Computed values

1. BaTe (P63/mmc, hexagonal), V_Te center: hybrid DFT (HSE06) (remark: further charges may be stable) E(2+/+) - E_VBM 1.07 eV, E_CBM - E(2+/+) 0.94 eV, E(+/0) - E_VBM 1.89 eV, E_CBM - E(+/0) 0.12 eV
2. PdK2Se2 (Immm, orthorhombic), (010) surface plane, terminated by Se over K2Pd, from the bulk band edges: r²SCAN+rVV10 conduction band minimum below the vacuum level 4.28 eV
3. anatase TiO2 (I41/amd, tetragonal), La_Ti center: DD-RSH-CAM emission bandwidth at 300 K for electron capture by a center of charge 0 0.81 eV
4. beta-TiLi2O3 (C2/c, monoclinic), (101) surface plane, terminated by TiLi2O3 over TiLi2O3, from the bulk band edges: hybrid DFT (HSE06) conduction band minimum below the vacuum level 2.31 eV